| Crystal | Case | Functional | Shortest adsorbate-surface Si(ads)···O(surf) contact (non-bonded) [Å] | Largest Si-H bond length change upon adsorption [Å] |
|---|---|---|---|---|
| SiH4 adsorbed on α-quartz SiO2(10-10) with 7.6 vicinal silanols per nm² | coverage 0.76 per nm², intact | r²SCAN+rVV10 | 3.23 | 0.002 |